Within r2SCAN, MgAl2SiN4 (P21) (remark: without LO-TO splitting) is found to have an ω$_{max}$(Γ) of 881 cm-1.
Within r2SCAN, LiScNiGa intermetallic (No. 216) is found to have a calculated band gap of 0.0 eV.
AlSiPN$_4$ (No. 11) was studied in r2SCAN, where its heat of formation equals -1.1 eV atom⁻¹.
The (102) surface of InBP2 (I-42d) was studied in r2SCAN+rVV10, where its surface formation energy equals 1.0 J/m².